Computed values

HSE gives TaNbSnO6 (space group C2) an energy relative to the composition-weighted average of Ta2SnO6 and Nb2SnO6 in their C2/c forms of 0.672 meV/atom.